Computed values

Formula  Space group  System  Method  Remark  Strain component in the direction normal to (001) [%]
AgCuGa2Se4  I-4, #82  +2% equibiaxial strain in (001)  PBEsol  -  -2.726
GeSi5  I-4m2, #119  -1.5% equibiaxial strain in (001)  PBE  -  1.106
CoNi3Al4  P4/mmm, #123  +1.5% equibiaxial strain in (001)  PBEsol  -  -1.852
ZrHfO4  I-4m2  -1.5% biaxial strain in the (001) plane  PBEsol  -  2.004
CoNiSi4  P4/mmm, #123  -2.4% equibiaxial strain in (001)  PBE  -  3.024
In6AlP7  I-4m2, #119  +4.5% equibiaxial strain in (001)  LDA  -  -5.357
t-ZrO2  -  +1% equibiaxial strain in (001)  PBE  -  -0.391
HfTi6N7  I4/mmm  -1% biaxial strain in the (001) plane  r²SCAN  -  0.463
Ta2NbMo2C5  I4/mmm  -2% biaxial strain in the (001) plane  PBE  -  0.827
Sr3GaNbO7  I4mm, #107  +1% equibiaxial strain in (001)  PBEsol  -  -1.098
HfTiO4  I-4m2, #119  +2.4% equibiaxial strain in (001)  LDA  -  -3.029
Cu2NF  P-4m2, #115  -1.5% equibiaxial strain in (001)  PBE  -  1.094
Cu3Ag3Sn2  P4mm, #99  -3% equibiaxial strain in (001)  r²SCAN  -  5.122
Tl2MnGeTe4  I-42m, #121  +2.4% equibiaxial strain in (001)  PBEsol  -  -1.726
SrZn2Ge2  I4/mmm  +2% biaxial strain in the (001) plane  r²SCAN  -  -1.587
CaGaN  P4/nmm, #129  +1.6% equibiaxial strain in (001)  PBEsol  -  -0.566
BaSrZr2O6  Pmm2, #25  -1.5% equibiaxial strain in (001)  r²SCAN  -  1.187
CoAgAl2  P4/mmm, #123  -2% equibiaxial strain in (001)  PBEsol  -  3.197
Ba3ZrSn2O9  P4/mmm, #123  -1.2% equibiaxial strain in (001)  PBE  -  0.732
Sr2RuTaO6  P4/mmm  -0.8% biaxial strain in the (001) plane  r²SCAN  -  0.359
Sr2HfRuO6  P4/mbm, #127  -1% equibiaxial strain in (001)  r²SCAN  -  0.587
NaVO2  R-3m  +3% biaxial strain in the (001) plane  PBEsol  not the ground state  -2.069
FeGa3  P42/mnm, #136  -1% equibiaxial strain in (001)  r²SCAN  -  0.976
W3MoO12  P4mm, #99  +2% equibiaxial strain in (001)  PBEsol  -  -1.485
Hf2Zr3O10  I4/mmm, #139  +2% equibiaxial strain in (001)  PBE  -  -0.655
YSc2N3  I4/mmm, #139  +1.6% equibiaxial strain in (001)  r²SCAN  -  -0.786
Cd2SeS  P-4m2, #115  -0.75% equibiaxial strain in (001)  PBE  -  1.050
TiHfCN  P4/mmm, #123  -1% equibiaxial strain in (001)  PBEsol  -  0.390
Fe6CoPt  P4/mmm, #123  +1% equibiaxial strain in (001)  PBEsol  -  -1.329
CoCuAl3  I4mm, #107  -1% equibiaxial strain in (001)  PBEsol  -  1.401
GeSiO4  I-4, #82  +0.75% equibiaxial strain in (001)  PBE  -  -0.523
HfZrTiSiO8  I-4m2, #119  -0.8% equibiaxial strain in (001)  PBE  -  0.554